Computed values

reaction CoH(PF3)4(g) + 2 SiH3CH3(g) → CoSi2(s) + 4 PF3(g) + 5/2 H2(g) + 2 CH4(g) by ωB97M(2) with measured sublimation enthalpies and rev-vdW-DF2's formation energy of the solid (remark: the same calculation in ωB97M-V missed its lab check) → reaction enthalpy at 298 K 1.90 eV
reaction 5 Sc(N(CH3)2)3(g) + 9/2 SiCl4(g) → Sc5Si3(s) + 11 CH3NCH2(g) + 3/2 SiCl2(g) + 4 HCN(g) + 4 CH4(g) + 15 HCl(g) by CCSD(T) with measured sublimation enthalpies and rev-vdW-DF2's formation energy of the solid → reaction enthalpy at 298 K 26.92 eV
reaction Mo((CH3)3CN)2(N(CH3)2)2(g) + 5 SiHCl3(g) → MoSi2(s) + 3 SiCl4(g) + 2 CH3C(CH2)CH3(g) + 4 HCN(g) + 6 H2(g) + 3 HCl(g) by ωB97M(2) with measured sublimation enthalpies and rev-vdW-DF2's formation energy of the solid (remark: the same calculation in ωB97M-V missed its lab check) → reaction enthalpy at 298 K 7.24 eV
reaction Pt(CH3)3Cp(g) + 8 NH3(g) → Pt(s) + 8 HCN(g) + 15 H2(g) by ωB97M-V with measured sublimation enthalpies (remark: this method missed its lab check) → reaction enthalpy at 298 K 13.14 eV
the reaction Ti(CH3)2Cp2(g) + SiHCl3(g) + 5 H2(g) → TiSi(s) + 6 C2H4(g) + 3 HCl(g) by CCSD(T) with measured sublimation enthalpies and rev-vdW-DF2's formation energy of the solid → reaction enthalpy at 298 K 3.32 eV
reaction NiCp2(g) + SiCl4(g) + 3 H2(g) → NiSi(s) + 2 CpH(g) + 4 HCl(g) by CCSD(T) with measured sublimation enthalpies and rev-vdW-DF2's formation energy of the solid → reaction enthalpy at 298 K 1.72 eV
the reaction MoO2(acac)2(g) + 3 BH3(g) → Mo(s) + 2 CH2CCHCCH(g) + 3 BH2OH(g) + 3 H2O(g), acac: acetylacetonate by ωB97M-V with measured sublimation enthalpies (remark: this method missed its lab check) → reaction enthalpy at 298 K 2.16 eV
the reaction NiCp(NO)(g) + 2 SiH4(g) → NiSi2(s) + CpH(g) + 7/2 H2(g) + NO(g) by CCSD(T) with measured sublimation enthalpies and rev-vdW-DF2's formation energy of the solid → reaction enthalpy at 298 K -0.80 eV